C$_{2}$H$_{5}$ adsorbed on Ru(0001), surface cell area 1.02 nm² | rev-vdW-DF2 (remark: at best metastable in rev-vdW-DF2; a forced packing, past saturation) | surface work function at 9.8 adsorbates/nm²: 3.60 eV | Δq$_{Bader}$ per adsorbate (mean, negative for electron gain) at 9.8 nm⁻²: -0.26 e | surface work function at 10.8 adsorbates/nm²: 3.82 eV | Δq$_{Bader}$ per adsorbate (mean, negative for electron gain) at 10.8 nm⁻²: -0.25 e
Si(100)-(2×1), with one Cl on each dimer atom, etch step Cl2(g) → Cl (held as an anion, near the surface but with no covalent bond to it) + Cl (on the site's own Si and its neighbour Si), with the surface's Si-Si (the named bond) parted (the first reaction of Cl2 near the Si-Si dimer bond of (*Ge)(*Si)(*SiCl)SiCl; Ge in place of one of the site's Si neighbours), 1.18 nm² cell | rev-vdW-DF2//r²SCAN+rVV10 (remark: r2SCAN+rVV10 missed its lab check on barriers; another bond may react more easily) | intrinsic activation energy (relative to the adsorbed reactant): 0.55 eV | apparent activation barrier relative to the separated reactants: 0.39 eV | E$_{b}$,rev: 0.58 eV | overall barrier (largest rise from any state to a later one): 0.55 eV
an isolated pair of neutral B and Cu atoms, lowest electronic state found, relative to the separate atoms | scalar-relativistic PBE0 (remark: not checked against measurements) | E$_{int}$ at R = 1.4 Å: 0.798 eV | E$_{int}$ at R = 1.5 Å: -0.623 eV | E$_{int}$ at R = 1.6 Å: -1.495 eV
B-substituted wurtzite Ga$_{0.75}$Sc$_{0.25}$N (8.33% cation-site substitution), zero pressure, one Ga$_{32}$Sc$_{12}$B$_{4}$N$_{48}$ SQS | r²SCAN+rVV10 | volume per cation site: 23.41 Å³ | c/a: 1.579 | mean dimensionless internal parameter, u: 0.3788
β-phase Si$_{3}$N$_{4}$(0001) with mixed surface termination, 6.0 NH$_{2}$ plus 6.0 NH per nm², etch step (*N)2(*NH)Si(CF3) + H2O(g) → (*N)2Si(CF3)(OH) + *NH2 (H2O breaking the Si-N back bond (to *NH)), 1.50 nm² surface cell | r²SCAN+rVV10 (remark: this method missed its lab check on barriers) | intrinsic activation energy (relative to the adsorbed reactant): 2.26 eV | apparent activation barrier relative to the separated reactants: 1.74 eV | E$_{a}$,rev (from an intermediate): 0.63 eV
hydroxylated m-HfO$_{2}$($\bar{1}$11) with terminal and bridging OH coverages of 2.3 and 2.3 nm⁻², O atom (in C9H24HfN3O3; bonded to O and C, and to Hf of the surface) of the adsorbed product of the step O-Hf(NEtMe)3* + O3 → O-Hf(NEtMe)2(NMeCHMe-OOOH)* (earlier: Hf(NEtMe)4 binds at O-H and loses NEtMe as HNEtMe), surface concentration Γ = 0.76 nm⁻² | r²SCAN on r²SCAN+rVV10 geometries (remark: the product may have lower forms) | net Bader charge of the oxygen atom in the ground state: -0.55 e
an isolated pair of neutral Sc and Pt atoms, lowest electronic state found, relative to the separate atoms | scalar-relativistic MP2 (remark: not checked against measurements; lacks spin-orbit coupling, which matters here; far from CCSD(T), as second order isn't enough) | E$_{int}$ at R = 1.4 Å: 15.57 eV | E$_{int}$ at R = 1.5 Å: 6.767 eV | E$_{int}$ at R = 1.6 Å: 1.281 eV | E$_{int}$ at R = 1.8 Å: -4.022 eV
aqueous conversion of [MoO2(C2H3O2)(OH)(H2O)2] (distorted octahedral, singlet, ligand bound by 1 carboxyl O) to [MoO2(C2H3O2)(OH)(H2O)] (octahedral, singlet, ligand bound by 2 carboxyl O), balanced by liquid water; ligand, in any protonation state: acetate | LC-ωPBE-D3(BJ)/SMD//B3LYP-D4 with no outer waters (remark: not checked against measurements) | standard Gibbs energy change at 25 °C: -12.9 kJ mol⁻¹
vapor-phase conversion of RhCl(CO)$_{2}$ into Rh(SiH$_{3}$)$_{2}$Cl(CO)$_{2}$ via Si$_{2}$H$_{6}$ oxidative addition | PW6B95-D3(BJ)//ωB97X-D3(BJ) (remark: the same calculation in ωB97M-V missed its lab check on activation energies) | enthalpy barrier at 298 K with respect to the free reactants on the singlet potential energy surface: -75.2 kJ mol⁻¹
initially clean Cu(100) after adsorption of 1.0 Br atoms per nm², removal of one surface atom as CuBr(g), 1.01 nm² surface cell | r²SCAN+rVV10 (remark: not checked against measurements; an upper bound) | energy of removal at the most favourable site found, using surface ligands where any are needed: 4.69 eV
PtS$_{2}$⁺(g) dissociating from its rearranged geometry to PtS⁺(g) and S(g) | ωB97M-V//ωB97X-D3(BJ) (remark: not checked against measurements; unsure, as CCSD(T) disagrees; a ground state's spin is unsure) | dissociation energy at 0 K: 3.23 eV
Cu_4 cluster on α-cristobalite SiO$_{2}$(101) (4.9 NH$_{2}$/nm²), most favorable stacked or standing-up configuration | r²SCAN+rVV10 (remark: may include a change of the surface itself; the surface is metastable, as it has a lower form) | minimum intra-cluster Cu-Cu bond length: 2.22 Å | distance to the nearest surface N atom: 1.98 Å | net Bader charge of the cluster: -0.08 e | total Hirshfeld spin moment of the cluster: 0.0 μB | cluster/support interaction energy with the isolated cluster kept at its adsorbed geometry (positive for attraction): 2.47 eV
InAs (space group F-43m) doped with 2.8×10²⁰ cm⁻³ Se occupying 1.56% of the As sublattice, periodically repeated neutral impurity, at the pure host's r2SCAN+rVV10 lattice constants, SOC not included | LAK on r²SCAN geometries (remark: the same calculation in HSE06 missed its lab check; the sampled k-points may miss some valleys) | Fermi level relative to the valence band maximum: 1.648 eV | energy upshift ΔE of the fundamental absorption edge: 1.140 eV | m*$_{e}$,opt: 0.246 m₀ | ħω_p: 1.25 eV
bare Pt(111) slab, reaction RuCpEt(CO)2 → Ru(C5H5)Et(CO)* + CO* (RuCpEt(CO)2 = dicarbonyl(cyclopentadienyl)(ethyl)ruthenium), 1.07 nm² supercell | r²SCAN+rVV10 (remark: this method missed its lab check on barriers; its electronic state is in doubt) | E$_{a}$ from the adsorbed state: 0.33 eV | ΔE$_{TS}$ (vs. separated reactants): -2.37 eV
gas-phase reaction Ba(NMe2)2 → BaH(NMe2) + MeN=CH2 | PBE0-D3(BJ) (remark: not checked against measurements; the saddle lies below the separated products) | one-step enthalpic barrier at 298 K: 115.1 kJ mol⁻¹ | molar entropy of activation for one step at 298 K and 1 bar: 7 J/(mol K)
RhB (P63/mmc), r2SCAN structure | HSE06 + Boltzmann transport with a constant mean free path (remark: not checked against measurements) | orbital magnetoresistance with the field perpendicular to the current (three-axis average, field × mean free path = 100 T nm): 0.44 % | orbital magnetoresistance with the field perpendicular to the current (three-axis average, field × mean free path = 1000 T nm): 30 % | longitudinal orbital magnetoresistance Δρ/ρ at Bℓ = 100 T nm, averaged over three axes: 0.19 % | longitudinal orbital magnetoresistance Δρ/ρ at Bℓ = 1000 T nm, averaged over three axes: 12 %
hydroxylated m-ZrO$_{2}$($\bar{1}$11) surface (4.5 bridging OH/nm²), reaction O-H* + HfCp(OMe)3 → O-Hf(OMe)3* + CpH (HfCp(OMe)3 = (cyclopentadienyl)trimethoxohafnium), 10 Pa gas pressure, 1.33 nm² cell | transition-state theory on optB88-vdW//r²SCAN+rVV10 (remark: r2SCAN+rVV10 missed its lab check on sticking probabilities; includes a rearrangement of the surface) | Arrhenius activation energy for reaction from the adsorbed state (250 °C): 0.59 eV | log10 k$_{fwd}$ (k$_{fwd}$ in s⁻¹, adsorbed reactant) at 250 °C: 8.6
gas-phase formation of W(HCOO)F$_{5}$ and HF from WF$_{6}$ and HCOOH by protonolysis | ωB97M-V//ωB97X-D3(BJ) (ωB97X-V for some structures) (remark: this method missed its lab check on activation energies) | enthalpy barrier at 298 K with respect to the free reactants on the singlet potential energy surface: 58.4 kJ mol⁻¹
In-Ga-Zn oxide (amorphous, 2:1:2 metal atomic ratio), O atom (bonded to 1 In, 2 Ga and 1 Zn at 1.89 to 2.46 Å), non-defective cell, melt-quench realization 4 | HSE06 on r²SCAN geometries (remark: such values missed their lab check; a learned potential made the glass) | NQCC C_Q for ¹⁷O: 3.91 MHz
one Ti atom on free-standing graphene with a six-atom hole (one ring) whose 6 rim atoms each carry one F | HSE06+rVV10 on r²SCAN+rVV10 geometries (remark: not checked against measurements; a trap on the path costs more to leave) | energy barrier for passing through the monolayer from the landing site: 0.66 eV
amorphous In-Ga oxide (In:Ga = 1:1), O atom (bonded to 1 In and 2 Ga; 3.05 Å from the defect) (the higher in shift of 2 such) at an O vacancy (charge +2; the missing O was bonded to 1 In and 2 Ga; nearest metals In at 2.1 Å, Ga at 2.2 Å, Ga at 2.3 Å, Ga at 2.7 Å and Ga at 3.2 Å) | r2SCAN meta-GGA (remark: not checked against measurements; a learned potential made the glass; includes a lasting rearrangement of the glass; without the cell's charged background, about 0.2 eV higher per unit of positive charge; with the core hole its sign may differ) | O 1s binding energy shift in the initial-state approximation, relative to the O mean in the pristine film: -0.11 eV | change in the atom's initial-state O 1s binding energy on introducing the defect: -0.09 eV
gaseous tris(acetylacetonato)rhodium (Rh(acac)3), O atom (bonded to C and Rh; one of 6 alike), isolated molecule | r²SCAN ΔSCF on r²SCAN+rVV10 geometries (remark: its lab check passed, but lacked some of these elements) | E$_{B}$(O 1s) (E$_{vac}$ = 0, calibrated to one experimental line): 536.78 eV | XPS chemical shift of O 1s vs. O bonded to 2 H in H$_{2}$O(g): -3.12 eV | initial-state contribution to the O 1s core-level shift relative to O bonded to 2 H in gas-phase H$_{2}$O: -0.05 eV | core-hole screening part of the O 1s CLS relative to O coordinated to 2 H in an isolated H$_{2}$O molecule: -3.07 eV
Co(0001) (clean), band of the scissor of CH2 bonded to C and S (one mode per cell) at the reacting site after the step EtSH → SEt* + H* (EtSH dissociates at a bond to H), cell area 0.8 nm² | DFT (PBEsol) (remark: such values missed their lab check in r2SCAN+rVV10; the product may have lower forms) | wave number (harmonic): 1379 cm^-1
Cp adsorbed on Al/Ni-terminated NiAl(110) precovered with 12.2 Al per nm², surface cell area 1.64 nm² | optB88-vdW//rev-vdW-DF2 (remark: the same calculation in rev-vdW-DF2 missed its lab check on clean surfaces; the clean surface's cell may differ in width) | change in adsorption energy relative to the clean surface (positive = weaker binding): -0.53 eV